Simulation summary

[LDA] Ag2SbAlTe4 (space group I-4): harmonic mean of the directional hole effective masses = 0.391 m_e
[LDA] Li2BeGeSe4 (space group I-4, #82): harmonic mean of the directional hole effective masses = 0.424 m_e
[r2SCAN+D4] Hg2Be3S5 (space group R3m, #160): harmonic mean of the directional hole effective masses = 0.660 m_e
[r2SCAN+D4] KNa2CaH5 (space group Immm, #71) (remark: doubtful): harmonic mean of the directional hole effective masses = 1.536 m_e
[PBEsol] FrAgCu2Se2 (space group C2/m): harmonic mean of the directional hole effective masses = 0.550 m_e, Hill shear modulus = 8.35 GPa, E_VRH = 21.51 GPa, Poisson's ratio (Hill) = 0.288, isotropic aggregate VP = 2.248 km s⁻¹
[PBEsol] Cd3STeSe (space group Cm, #8) (remark: doubtful: the gap is so narrow that the bands may be inverted): harmonic mean of the directional hole effective masses = 0.125 m_e
[revTPSS] In2ZnZrN4 (space group Pm, #6): harmonic mean of the directional hole effective masses = 0.310 m_e
[PBEsol] Rb4Al3GaSi2Ge2 (space group Imm2) (remark: doubtful: the gap is so narrow that the bands may be inverted): harmonic mean of the directional hole effective masses = 0.083 m_e
[r2SCAN-L] Be2CdSe2Te (space group Cmc21, #36): harmonic mean of the directional hole effective masses = 0.357 m_e
[r²SCAN] YAlF6 (space group Fm-3m, #225) (remark: doubtful): harmonic mean of the directional hole effective masses = 3.873 m_e
[r²SCAN] Rb2KCu3Cl6 (space group C2/m, #12) (remark: doubtful): harmonic mean of the directional hole effective masses = 4.687 m_e
[r²SCAN] MgHfO3 (space group R-3, #148) (remark: doubtful): harmonic mean of the directional hole effective masses = 2.158 m_e
[PBEsol+D3] CsSnSb (space group P3m1, #156): harmonic mean of the directional hole effective masses = 0.157 m_e
[PBEsol+D3] CdZnSi2As4 (space group I-4): harmonic mean of the directional hole effective masses = 0.168 m_e
[r2SCAN+rVV10] KHg2InSe4 (space group I222, #23): harmonic mean of the directional hole effective masses = 1.192 m_e
[PBEsol] AgBGeO4 (space group I-4, #82) (remark: doubtful): harmonic mean of the directional hole effective masses = 2.984 m_e